With r2SCAN meta-GGA, we obtain for LaHfAs (P4/nmm, #129) a resistivity from phonons at 300 K (in the basal plane) of 35.69 μΩ cm, a resistivity from phonons at 300 K (along c) of 62.53 μΩ cm, an electron-phonon coupling constant λ of 0.249 and an electrons' mean free path at 300 K of 7.088 nm.
Calculations on NaZnP (P4/nmm, #129) with r2SCANh yield a calculated smallest direct gap of 1.831 eV.
Calculations on RbKMgGeO4 (I-4, #82) with r2SCAN+D3(BJ)-ATM yield a static dielectric constant of 9.8.
With HSEsol+SOC, we obtain for TaZn3 (P4/mmm, #123) (remark: doubtful) a mean Fermi velocity of 7.538 10⁵ m/s.